r²SCAN run on O vacancy with 2 N replacing 2 neighboring O near the a-SiO2/a-InGaZnO4 interface (model 2), a-InGaZnO4 side of interface 1, d = 2.3 Å (remark: one site in one model; the glass itself may hold the carrier; a nearby site is lower; a lower state of another sort isn't counted; the defect moves or rebonds away from this site; includes a wider rearrangement of the stack; an unsure charge correction; its depth differs with its charge; the same calculation in HSE06 missed its lab check) finished: defect level (+4/0) above EV of a-InGaZnO4 = 1.46 eV